DFT results

Q: What does DD-PBE0 on HSE06 geometries give for the V_O-V_O associate in θ-Al₂O₃ (charge -1, spin 1/2, on the O site with 3 Al at a mean 1.83 Å and the O site with 3 Al at a mean 1.79 Å, about C1 symmetry, nucleus: O with 4 Al at 1.84 to 2.00 Å, 4.42 Å from the atom with the most spin)?
A: The isotropic ¹⁷O hyperfine coupling a is -42.7 MHz, the axial ¹⁷O hyperfine coupling b (A∥ = a + 2b) is -3.49 MHz, the quadrupole coupling eQVzz/h of ¹⁷O is -0.54 MHz and the net spin on the atom (in its Voronoi cell) is 0.029 electrons.

Task: estimate the r²SCAN on HSE06 geometries result for the W_Hf-Al_Hf associate in monoclinic HfO₂ (charge -1, spin 1, about C1 symmetry, nucleus: O with 1 W at 2.14 Å and 3 Hf at 2.15 to 2.26 Å, 2.14 Å from the atom with the most spin) (remark: in a test radical the isotropic part was over 25% off the all-electron value).
Answer: isotropic ¹⁷O hyperfine coupling a -3.13 MHz and axial ¹⁷O hyperfine coupling b (A∥ = a + 2b) 2.09 MHz